DFT results

Within r2SCAN+SOC, electron transport in Al<sub>2</sub>SbP in I-42d, #122 is found to have a maximum S²σ/τ at room temperature of 8.5 ×10¹⁰ W/(m K² s), a maximum S²σ/τ at 600 K of 24 ×10¹⁰ W/(m K² s) and a maximum S²σ/τ at 900 K of 44 ×10¹⁰ W/(m K² s).

Within r2SCAN+U, SrMn3(PO4)3 in Imma (at 600 K) is found to have a frequency ω at which the normalized cumulative κ<sub>L</sub> of 100 nm grains reaches 50% of 72 cm⁻¹ and a frequency ω at which the normalized cumulative κ<sub>L</sub> of 100 nm grains reaches 90% of 371 cm⁻¹.